First-principles data

[r²SCAN] Sc4La2As2S (Cm), biaxially strained by -1.6% in the (001) plane (remark: doubtful: the average over energy may be far from the value at the Fermi level itself, and can even change the other way): N(E) within ~0.2 eV of EF = 0.846 states/eV per atom
[r2SCAN+rVV10] PbZr4C2Se (P-6m2): N(E) within ~0.2 eV of EF = 0.335 states/eV per atom
[rev-vdW-DF2] Ga3Co2 (P-3m1), ε = +2% along [0001], all other strain components zero: N(E) within ~0.2 eV of EF = 0.847 states/eV per atom
[r²SCAN] Sn2Mn2Lu (I4/mmm) (remark: not the ground state): N(E) within ~0.2 eV of EF = 0.642 states/eV per atom, largest local magnetic moment (spin contribution) = 3.637 μB
[PBEsol] PdTiGe (P-6m2): N(E) within ~0.2 eV of EF = 0.552 states/eV per atom, Fermi-surface average of vF = 3.490 10⁵ m/s, total energy with respect to the Pnma structure = 73.28 meV/atom
[r2SCAN+SOC] La4SbP2Te (P2/m), at the lattice parameters of La4SbP2Se: N(E) within ~0.2 eV of EF = 0.306 states/eV per atom
[r²SCAN] cubic VPbO3: N(E) within ~0.2 eV of EF = 0.312 states/eV per atom, spin polarisation of the electronic states near the Fermi level = 99.83 %, largest local magnetic moment (spin contribution) = 0.934 μB
[r²SCAN] SnAuPd (F-43m): N(E) within ~0.2 eV of EF = 0.454 states/eV per atom, Fermi-surface average of vF = 9.705 10⁵ m/s